First-principles data

amorphous oxide of In and Ga in the atomic ratio 1:2, In atom (neighbours O at 2.11, 2.15, 2.15 and 2.24 Å; nearest metal Ga at 3.08 Å; 2.11 Å from the defect) with the most spin in its sphere at an O vacancy (charge +1; the missing O was bonded to 1 In and 3 Ga; nearest metals Ga at 2.1 Å, In at 2.1 Å, Ga at 2.2 Å, Ga at 2.4 Å and Ga at 3.2 Å) by LAK on r²SCAN geometries (remark: a learned potential made the glass; it may ionize in a larger cell; this form is never the stable one in HSE06) -> atomic s spin population ρs in the PAW sphere 0.143 electrons, p-electron spin moment of the atom within its PAW sphere 0.073 electrons, spin-up minus spin-down d occupation in the atom's PAW sphere 0.005 electrons
a-In–Ga–Zn–O with cation ratio In:Ga:Zn = 2:3:1, In atom (neighbours O at 2.08, 2.13, 2.16, 2.22 and 2.22 Å; nearest metal Zn at 3.22 Å; 2.46 Å from the defect) at an O vacancy (charge +1; the missing O was bonded to 2 In and 1 Ga; nearest metals Ga at 1.8 Å, In at 2.5 Å, In at 2.5 Å, Zn at 2.9 Å and Ga at 3.0 Å) by DFT (r2SCAN) (remark: a learned potential made the glass; it may ionize in a larger cell; this form is never the stable one in HSE06) -> atomic s spin population ρs in the PAW sphere 0.013 electrons, p-electron spin moment of the atom within its PAW sphere 0.005 electrons, spin-up minus spin-down d occupation in the atom's PAW sphere 0.004 electrons